Calculated properties

Within DFT (r2SCAN), As on Si's site next to Cl on C's site in 4H-SiC in P63mc (on the hexagonal site of Si and the quasi-cubic site of C, net spin 1 μB at charge +3 and 0 μB at charge +2) (remark: the pair isn't bound at some charges; such values missed their lab check) is found to have a relaxation energy (charge +3, from the geometry of charge +2) of 0.52 eV, a Huang Rhys factor (charge +3, from the geometry of charge +2) of 18, an effective phonon energy (charge +3, along the +3/+2 configuration coordinate) of 24 meV, a relaxation energy (charge +2, from the geometry of charge +3) of 0.50 eV, a Huang Rhys factor (charge +2, from the geometry of charge +3) of 13 and an effective phonon energy (charge +2, along the +3/+2 configuration coordinate) of 34 meV.

Within DFT (r2SCAN), an O atom (bonded to 4 In at 2.12 to 2.40 Å) in amorphous In-Ga-Zn-O (In:Ga:Zn = 4:1:1) (defect-free, quenched sample 5) (remark: such values missed their lab check; a learned potential made the glass) is found to have a quadrupole coupling C_Q of ¹⁷O of -3.38 MHz and a field-gradient asymmetry η of 0.52.

a single Mn atom adsorbed at the B step edge (triangular microfacet) of Mg(0001) was studied in RPBE (remark: the same calculation in r2SCAN+rVV10 missed its lab check on metal adatoms), where its adsorption energy at the step's foot, from the free atom (negative if bound) equals -1.911 eV.

An oxygen monovacancy in tetragonal zirconium orthosilicate (ZrSiO4) in I41/amd, No. 141 (charge +1, spin 1/2, about Cs symmetry) was studied in DD-PBE0 on HSE06 geometries (remark: this charge is never the stable one), where its net spin on all the O atoms equals 0.34 electrons, its net spin on all the Si atoms equals 0.53 electrons and its net spin on all the Zr atoms equals 0.14 electrons.

Within DFT (r2SCAN), Pca2₁ ZrO2 with 12.5% Ti on the cation sites (clamped to the polar phase's (001) plane at 0% biaxial strain, in its own lowest orientation, one quasi-random Zr28Ti4O64 cell) (remark: not checked against measurements) is found to have an energy relative to the polar Pca21 film of 0.0 meV per formula unit.

A Zn atom (bonded to 4 O; 4.00 Å from the defect) at an O vacancy (charge 0; the missing O was bonded to 2 In, 1 Ga and 1 Zn; nearest metals In at 1.7 Å, Ga at 1.8 Å, In at 2.7 Å, Zn at 2.7 Å and Ga at 3.6 Å) in amorphous In-Ga-Zn-O (In:Ga:Zn = 3:1:2) was studied in DFT (r2SCAN) (remark: not checked against measurements; a learned potential made the glass; with the core hole its sign may differ), where its initial-state Zn 1s binding-energy shift (relative to its element's mean in the defect-free film) equals -0.35 eV and its initial-state Zn 1s binding-energy shift (relative to the same atom without the defect) equals 0.02 eV.

Li on Hf's site in monoclinic HfO2 in P21/c (charge -1, C1 symmetry) was studied in DFT (r2SCAN), where its mean distance from Li to 2 O neighbours (for the defect's Li) equals 1.979 Å, its bond length O-O (at the defect) equals 1.486 Å and its net spin moment equals 0 μB.

interstitial Sb in amorphous La2O3 (charge +3, mean over cells) was studied in r2SCAN+rVV10 on r2SCAN geometries (remark: not checked against measurements; a learned potential made the glass; a saddle is unconfirmed; a lower path may be missing; the glass settles at the lowest site, which raises the barrier), where its barrier to migrate 10 Å from its lowest site equals 7.20 eV.

A surface O atom (bonded to 2 Al, and to Al of the adsorbate; 0.1 Å below the adsorbate-free surface's top heavy atom) beside the adsorbed product of the step O-H* + Al(OiPr)3 → O-Al(OiPr)2* + iPrOH on hydroxylated α-Al2O3(0001) surface with 15.3 bridging OH groups per nm² (coverage 0.73 per nm²) was studied in r2SCAN+rVV10 (remark: the product may have lower forms), where its shortest bond length O-Al equals 1.78 Å, its longest bond length O-Al equals 1.86 Å and its bond length O-Al (to the adsorbate) equals 1.73 Å.

oxygen interstitial (O_i) in a-In-Ga-Zn-O with In:Ga:Zn = 1:2:1 (at a site where it rests at charge 0 as a peroxide ion, with O bonded to Ga at 1.93 Å, Zn at 1.99 Å, and O bonded to Ga at 1.84 Å, Fermi level at the conduction band minimum, against ½O2) was studied in DFT (r2SCAN) (remark: a learned potential made the glass; not checked against measurements, and a related check on crystals missed; one site in one model), where its formation energy (charge 0) equals 0.71 eV and its formation energy (charge -2) equals -1.33 eV.

Within PBEsol ΔSCF on r2SCAN+rVV10 geometries, a C atom (in C7H13N2Ti; bonded to H, 2 C and Ti; one of 5 alike) of the adsorbed product of the step N-Ti(C5H5)(NMe2)2* + NH3 → N-Ti(C5H5)(NH2)(NMe2)* + HNMe2 (earlier: TiCp(NMe2)3 binds at N-H and loses NMe2 as HNMe2) on (111) surface of TiN with a full NH overlayer where the next nitrogen layer would lie (coverage 1.08 per nm²) (remark: its lab check passed, but had no case like this; an idealized termination; the product may have lower forms; the hole is probably overscreened in this small cell; a charge-transfer final state, so the main line may lie higher) is found to have a core-level C 1s binding energy (from the Fermi level, calibrated to one measured line) of 285.48 eV.

A pair made of an oxygen monovacancy and silicon-site magnesium in alpha-quartz silicon dioxide in P3221, No. 154 (net spin 0 μB at charge +2 and 1 μB at charge +1, in a metastable form at charge +1) was studied in hybrid DFT (HSE06) (remark: it has rearranged away from the named sites; an unsure charge correction), where its mass-weighted displacement ΔQ between the charge states (+2/+1) equals 9.01 amu^½ Å and its largest displacement of an atom between the charge states (+2/+1) equals 1.06 Å.

the scission of the Si-N bond of SiF3-N(SiH3)2 (a Si3N4 model cluster) by OH⁻ in aqueous solution (2 further explicit waters, etchant at 1 mol/L, associative path) was studied in PBE0-D3(BJ)/SMD//B3LYP-D4 (remark: this method missed its lab check), where its Gibbs energy of the reactant complex relative to the separated reactants (25 °C) equals 36.9 kJ/mol, its Gibbs energy of the intermediate relative to the separated reactants (adduct, 25 °C) equals -81.5 kJ/mol, its Gibbs energy of the second transition state relative to the separated reactants (Si-N breaks and 2 H transfers, 25 °C) equals -10.6 kJ/mol and its Gibbs energy of the product complex relative to the separated reactants (25 °C) equals -98.6 kJ/mol.

AlH(CH3)* on Al-terminated RuAl(100) precovered by PF3* at 1.9 nm⁻² (1.07 nm² cell) was studied in rev-vdW-DF2, where its net Bader charge on the adsorbate equals 0.37 e, its work function change on adsorption equals -0.15 eV and its highest harmonic wavenumber of the adsorbate equals 3028 cm-1.

Within RPBE on r2SCAN geometries, dissolved Rh in MoSi2 in I4/mmm (rich limits set by the pure elements or spontaneous vacancies, ignoring other compounds) (remark: the same calculation in r2SCAN missed its lab check; may not be converged with the cell's size; this route is in doubt) is found to have an equilibrium activation energy of diffusion by Mo vacancies, from its most stable site (Mo-rich) of 9.00 eV, an equilibrium activation energy of diffusion by Si vacancies, from its most stable site (Mo-rich) of 2.51 eV, an equilibrium activation energy of diffusion by Mo vacancies, from its most stable site (Si-rich) of 7.62 eV and an equilibrium activation energy of diffusion by Si vacancies, from its most stable site (Si-rich) of 5.27 eV.

Within HSE06 ΔSCF on r2SCAN geometries, an O atom (of a hydroxyl; neighbours Ga at 1.87 Å (which has 5 O), Ga at 2.14 Å (5 O); H at 0.971 Å; 0.97 Å from the defect) at interstitial H (charge -1; as a hydroxyl; nearest metals Ga at 2.3 Å, Ga at 2.8 Å, Ga at 2.8 Å, Ga at 2.8 Å and Ga at 3.2 Å) in In-Ga-O in the amorphous phase (In:Ga at. ratio 1:5) (remark: a learned potential made the glass; the structure isn't a minimum in HSE06; metals trap two of the electrons, and in HSE06 such forms are almost never as stable as charge +1; without the cell's charged background, about 0.2 eV higher per unit of positive charge) is found to have a core-level O 1s binding-energy shift (relative to its element's mean in the defect-free film) of 1.03 eV.

The reaction Si2Cl6 → SiCl3* + SiCl3* (dissociative adsorption; SiCl3 = trichlorosilyl) on Ru(0001)-(2×2)-O surface (0.25 ML, hcp sites) (1.01 nm² cell) was studied in rev-vdW-DF2//r2SCAN+rVV10 (remark: not checked against measurements; a more strongly bound state lies off this path), where its adsorption energy before reaction (negative if bound) equals -1.35 eV.

the reaction CH3OH* → CH3* + OH* on Ir(111) precovered with 1.9 hfac per nm² (1.61 nm² cell, hfac: hexafluoroacetylacetonate) was studied in RPBE//rev-vdW-DF2, where its energy of the transition state relative to the gas-phase reactant equals 2.58 eV.

Within DD-PBE0 on HSE06 geometries, a pair made of an oxygen self-interstitial and gallium-site zirconium in β-gallia in C2/m, No. 12 (charge 0, spin 1/2, on the Ga site with 6 O at a mean 2.00 Å, about C1 symmetry, nucleus: O with 2 Ga at 1.86 to 1.92 Å, 1 O at 2.05 Å and 1 Zr at 2.06 Å, 2.05 Å from the atom with the most spin) (remark: this charge is never the stable one) is found to have an isotropic ¹⁷O hyperfine coupling a of -52.4 MHz, an axial ¹⁷O hyperfine coupling b (A∥ = a + 2b) of -46.0 MHz, a quadrupole coupling eQVzz/h of ¹⁷O of -2.48 MHz and a net spin on the atom (in its Voronoi cell) of 0.253 electrons.

Within PW6B95-D3(BJ)//ωB97X-D3(BJ), the gas-phase protolysis SiCl4 + PH3 → PH2SiCl3 + HCl is found to have a reaction enthalpy at 298 K of 63.5 kJ/mol.

Within ωB97M-V/SMD//B3LYP-D4, the Si-N cleavage reaction in the SiN_x wet etch by aqueous H3PO4 (model cluster Si(OH)3-NH2) (no further explicit waters, etchant at 1 mol/L, associative path) (remark: this method missed its lab check) is found to have an electronic energy of the reactant complex relative to the separated reactants of -77.4 kJ/mol, an electronic energy of the first transition state relative to the separated reactants (Si-O forms) of -67.7 kJ/mol, an electronic energy of the intermediate relative to the separated reactants (adduct) of -111.7 kJ/mol, an electronic energy of the second transition state relative to the separated reactants (Si-N breaks) of -68.2 kJ/mol and an electronic energy of the product complex relative to the separated reactants of -143.3 kJ/mol.

Within hybrid DFT (HSE06), magnesium-site calcium in cubic ordered Mg0.75Cd0.25Te in P-43m, No. 215 (an ordered alloy) is found to have an only stable charge of 0.00 e.

Within rev-vdW-DF2, AlH2(N(CH3)2) adsorbed on Al-terminated D023-ZrAl3(110) is found to have a zero-point energy change on adsorption of 0.03 eV, a net Bader charge on the adsorbate of -1.00 e, a work function change on adsorption (one adsorbate per 1.47 nm²) of -0.13 eV and a highest harmonic wavenumber of the adsorbate of 2993 cm-1.

a freestanding GaN thin film with (100) surfaces and 8 cation layers derived from the Fm-3m rocksalt structure (2×2 cell, with 3 H2O taken up on each face per 36 Å² cell) was studied in one-shot HSE06 on r2SCAN+rVV10 orbitals and geometries (remark: not checked against measurements; it may have no barrier to the lower form; only metastable), where its energy relative to the bulk wurtzite (P63mc) phase and free H2O at 0 K equals 831.2 meV per cation.

An O atom (bonded to 4 In at 2.15 to 2.33 Å) in amorphous In-Ga-Zn-O (In:Ga:Zn = 10:1:1) (defect-free, quenched sample 6) was studied in HSE06 on r2SCAN geometries (remark: such values missed their lab check; a learned potential made the glass), where its quadrupole coupling C_Q of ¹⁷O equals -1.67 MHz.

HBr* on ScSi(010) (Sc/Si termination, cell with c < a < b) was studied in rev-vdW-DF2 (remark: this method missed its lab check; some starts fell apart, so it may be short-lived), where its adsorption energy (negative if bound) equals -0.47 eV.

Within CCSD(T)//ωB97X-D3(BJ), gaseous CrCp (name: (cyclopentadienyl)chromium) is found to have an adiabatic electron affinity of 0.97 eV.

Randomly placed Ga atoms on Al sites in cubic nickel monoaluminide (NiAl) in Pm-3m, No. 221 (25.0 per 100 lattice sites, or 50% of the Al sites, atoms at rest, averaged over directions) was studied in PBEsol + Kubo-Greenwood (remark: may be somewhat high, as the method gives the perfect crystal a resistivity too), where its residual resistivity equals 1.7 μΩ cm and its residual resistivity per defect concentration equals 0.068 μΩ cm per % of sites.

Within DFT (r2SCAN), a Zn atom (bonded to 4 O; 3.50 Å from the defect) at interstitial H (charge -1; as H on metal; nearest metals In at 1.8 Å, Zn at 2.6 Å, In at 3.1 Å, Zn at 3.1 Å and Zn at 3.1 Å) in In-Zn-O in the amorphous phase (In:Zn at. ratio 1:1) (remark: not checked against measurements; a learned potential made the glass; usually not the lowest form at this charge; without the cell's charged background, about 0.2 eV higher per unit of positive charge; with the core hole its sign may differ) is found to have an initial-state Zn 1s binding-energy shift (relative to its element's mean in the defect-free film) of 0.28 eV and an initial-state Zn 1s binding-energy shift (relative to the same atom without the defect) of -0.05 eV.

Platinum at an interstitial site in rhombohedral IGZO (ZnInGaO4) in R3m, No. 160 (in the growth that favours it most, with chemical potentials relative to the elements of 0 eV for Pt) was studied in r2SCAN with HSE06 band edges (remark: a lower state may be missing; not checked against measurements), where its formation energy with Fermi level at valence band top (charge +1) equals 2.30 eV and its formation energy with Fermi level at valence band top (charge 0) equals 4.21 eV.

Within DFT (PBEsol), a (111)-oriented CaTiO3/CaZrO3 perovskite superlattice (2 and 2 cation planes in turn, stress-free, space group Pc, pseudocubic axes a ≤ b ≤ c, single domain at 0 K and fixed strain) (remark: the same calculation in r2SCAN+rVV10 missed its lab check; r2SCAN+rVV10 overestimates undoped CaTiO3's permittivity) is found to have a permittivity between fields of ±1 MV/cm (normal to the layers) of 75.3, a polarization induced by 1 MV/cm (normal to the layers, in the stiffer sense) of 6.52 μC/cm², an energy density stored at 1 MV/cm (normal to the layers, in the stiffer sense) of 3.22 J/cm³, a polarization induced by 1 MV/cm (normal to the layers, in the softer sense) of 6.63 μC/cm² and an energy density stored at 1 MV/cm (normal to the layers, in the softer sense) of 3.29 J/cm³.

Within HSE06 on r2SCAN geometries, an In atom (bonded to 6 O at 2.08 to 2.29 Å) in In-Zn-O in the amorphous phase (In:Zn at. ratio 5:1) (defect-free, quenched sample 6) (remark: such values missed their lab check, which had only other elements; a learned potential made the glass) is found to have a quadrupole coupling C_Q of ¹¹⁵In of -243 MHz.